Simulation summary

compound, space group, case, theory, remark, result
B6Mn2Y, #71, -, "r²SCAN+DMFT at 600 K with a fixed double counting, paramagnetic, with an assumed rate for phonons", with mostly assumed scattering, DMFT resistivity at 600 K 88 μΩ-cm
BFeMn, #12, -, "r²SCAN+DMFT at 600 K with a fixed double counting, paramagnetic, with an assumed rate for phonons", -, DMFT resistivity at 600 K 73 μΩ-cm; Seebeck coefficient S of the paramagnetic phase at T = 600 K from DMFT 1 μV/K
DyFe2Al, P-3m1, -, "r²SCAN+DMFT at 600 K with a fixed double counting, paramagnetic, with an assumed rate for phonons", -, DMFT resistivity at 600 K 151 μΩ-cm; DMFT Seebeck coefficient at 600 K -2.1 μV/K
B2CoFe, #11, "double counting: fixed, bands: r2scan, kelvin: 600", "r²SCAN+DMFT at 600 K with a fixed double counting, paramagnetic, with an assumed rate for phonons", with mostly assumed scattering, DMFT resistivity at 600 K 121 μΩ-cm
B4Fe2Mn, #71, -, "r²SCAN+DMFT at 600 K with a fixed double counting, paramagnetic, with an assumed rate for phonons", -, DMFT resistivity at 600 K 119 μΩ-cm; Seebeck coefficient S of the paramagnetic phase at T = 600 K from DMFT 1 μV/K
Cr5S8, #12, -, "r²SCAN+DMFT at 600 K with a fixed double counting, paramagnetic, with an assumed rate for phonons", -, DMFT resistivity at 600 K 644 μΩ-cm; DMFT Seebeck coefficient at 600 K 69.8 μV/K
CoFeSi, #62, -, "r²SCAN+DMFT at 600 K with a fixed double counting, paramagnetic, with an assumed rate for phonons", -, DMFT resistivity at 600 K 112 μΩ-cm
Ga2Mn5Si, #139, -, "r²SCAN+DMFT at 600 K with a fixed double counting, paramagnetic, with an assumed rate for phonons", -, DMFT resistivity at 600 K 152 μΩ-cm; DMFT Seebeck coefficient at 600 K 0.5 μV/K
Ca2Co12P7, #174, -, "r²SCAN+DMFT at 600 K with a fixed double counting, paramagnetic, with an assumed rate for phonons", -, DMFT resistivity at 600 K 193 μΩ-cm
Mn3CoSi, P213, -, "r²SCAN+DMFT at 600 K with a fixed double counting, paramagnetic, with an assumed rate for phonons", -, DMFT resistivity at 600 K 154 μΩ-cm; Seebeck coefficient S of the paramagnetic phase at T = 600 K from DMFT -2 μV/K
Mn3Rh13, #229, "double counting: fixed, bands: r2scan, kelvin: 600", "r²SCAN+DMFT at 600 K with a fixed double counting, paramagnetic, with an assumed rate for phonons", -, DMFT resistivity at 600 K 32.1 μΩ-cm; Seebeck coefficient S of the paramagnetic phase at T = 600 K from DMFT -2 μV/K
Mn3Ga2Al, Cmmm, -, "r²SCAN+DMFT at 600 K with a fixed double counting, paramagnetic, with an assumed rate for phonons", -, DMFT resistivity at 600 K 178 μΩ-cm; Seebeck coefficient S of the paramagnetic phase at T = 600 K from DMFT 0.0 μV/K